{"formula": "CaGaGeH", "sg": "P3m1, no. 156", "xc": "DFT (PBEsol)", "remark": "doubtful: it includes the strain energy of another functional's geometry", "formation energy [eV per atom]": -0.48}
{"formula": "BaO", "sg": "P4/nmm", "xc": "HSE06@PBE", "computed smallest direct gap [eV]": 5.166, "experimental value": "BaO (NaCl type, Fm-3m): smallest direct gap = 3.98 eV (single crystal, 2 K, direct gap at X point)"}
{"formula": "SnZrO3", "sg": "Pm-3m, no. 221", "xc": "DFT (PBEsol)", "hole mass (harmonic mean over directions) [m_e]": 0.378, "shear modulus (Hill average) [GPa]": 77.31, "Young's modulus (Hill average) [GPa]": 201.6, "elastic constant C11 [GPa]": 328.7, "elastic constant C12 [GPa]": 92.06}
{"formula": "In2CH2", "sg": "I-4m2, no. 119", "case": "constrained to the Y2CH2 lattice", "xc": "r2SCAN meta-GGA", "mean distance to the nearest neighbour [Å]": 2.245, "mean distance from the In site to its 5 nearest neighbours [Å]": 2.260}
{"formula": "B2 AuZn", "sg": "Pm-3m, no. 221", "case": "-3.6% biaxial strain parallel to (001)", "xc": "r2SCAN meta-GGA", "density of states within about 0.2 eV of the Fermi level [states/eV per atom]": 0.227, "mean Fermi velocity [10⁵ m/s]": 15.81, "mean in-plane stress, positive in tension [GPa]": -0.370}
{"formula": "Ga2B2AsPSb2", "sg": "Pm, no. 6", "xc": "DFT (PBE)", "density [g/cm³]": 5.191, "mean distance to the nearest neighbour [Å]": 2.247, "lattice constant a [Å]": 6.795, "lattice constant b [Å]": 3.790, "lattice constant c [Å]": 6.808, "β of the conventional cell [°]": 111.3}
{"formula": "BiRuO3", "sg": "R3c", "case": "+2.4% uniaxial strain along [0001], other dimensions held", "xc": "DFT (PBE)", "density of states within about 0.2 eV of the Fermi level [states/eV per atom]": 0.705}
{"formula": "ordered Ba0.5Sr0.5PbO3", "sg": "Pmma, no. 51", "case": "Pmma ordering, 67% unlike pairs", "xc": "MACE-MPA-0 (machine-learned potential)", "highest zone-centre vibration of the computed cell [cm⁻¹]": 608.1, "energy relative to the Imm2 order [meV/atom]": 2.444}
{"formula": "ordered Hf0.5Zr0.5GeO4", "sg": "I-4, no. 82", "case": "+1.5% biaxial strain parallel to (100)", "xc": "DFT (PBEsol)", "volume [Å³ per atom]": 10.5}
{"formula": "ZrGeSi4N8", "sg": "Pm, no. 6", "xc": "GFN1-xTB (tight binding)", "volume [Å³ per atom]": 12.0}
{"formula": "ordered In0.5Ga0.5Te", "case": "2D sheet", "xc": "DFT (PBE)", "hole mass (harmonic mean over directions) [m_e]": 2.411}
{"formula": "Mo5B6", "sg": "Cmmm, no. 65", "case": "+3% biaxial strain parallel to (010)", "xc": "DFT (PBEsol)", "longest distance from Mo to its first shell of neighbours [Å]": 2.442, "strain normal to the (010) plane [%]": -2.148}
{"formula": "InAl2P2Sb", "sg": "P3m1, no. 156", "xc": "DFT (PBEsol)", "transverse speed of sound in a polycrystal [km/s]": 2.933, "elastic Debye temperature [K]": 333.6}
{"formula": "MoCrS4", "sg": "P-6m2", "case": "+2.4% biaxial strain in the (0001) plane", "xc": "DFT-LDA", "volume [Å³ per atom]": 16.6}
{"formula": "HfGeSi2O8", "sg": "Pmmm, no. 47", "xc": "r2SCAN meta-GGA", "mean electron effective mass [electron masses]": 0.50}
{"formula": "GeTiO4", "sg": "Cmmm, no. 65", "xc": "DFT (PBE)", "volume [Å³ per atom]": 10.3}